{"formula": "CH3CH2CH2CH adsorbed on Ru(0001)", "xc": "rev-vdW-DF2", "minimum bond length from adsorbed-species carbon to surface ruthenium [Å]": 2.08, "minimum bond length from adsorbed-species hydrogen to surface ruthenium [Å]": 1.75, "C–H bond length in the adsorbate [Å]": 1.25, "max. C-C bond length (adsorbate) [Å]": 1.54}